First-principles data

Task: estimate the MACE-MPA-0 (machine-learned potential) result for CaInF6 [Fm-3m] (+3% biaxial strain in the (001) plane, other dimensions held).
Answer: energy difference ΔE with respect to the unstrained lattice 4.938 meV atom⁻¹ and average in-plane stress (tensile positive) 1.219 GPa

Q: What does MACE-MPA-0 (machine-learned potential) give for BiTl₂O₅ [C2/c] (uniaxial strain ∥ [100]: -1.5%)?
A: The energy difference ΔE with respect to the unstrained lattice is 0.584 meV atom⁻¹ and the tension-positive uniaxial stress is -0.770 GPa.